Computed values

* NbOI2-type HfOCl2 monolayer, undistorted form, cell fixed to the polar phase: GGA-PBEsol (remark: not checked against measurements; it has no polar well) E − E_polar 0.0 meV per 8-atom cell
* NbOFCl monolayer adopting the NbOI2 structure, bridging Cl and F alternating, metals dimerized across Cl, undistorted form, cell fixed to the polar phase: r2SCAN+rVV10 (remark: not checked against measurements) E − E_polar 23.96 meV per 8-atom cell
* single-layer NbOI2 sheet with the NbOI2-type lattice, ε_xx = ε_yy = +1%, non-polar configuration with a and b of the polar phase: r²SCAN (remark: not checked against measurements) E − E_polar 106.06 meV per 8-atom cell
* an NbOI2-type monolayer of TaOClBr (Cl and Br on alternate bridges, with the metals paired across Cl), in a form with the metals paired across the other halogen, from a polar start, on its own relaxed lattice: GGA-PBEsol (remark: not checked against measurements; it has no polar well) E − E_polar 15.79 meV per 8-atom cell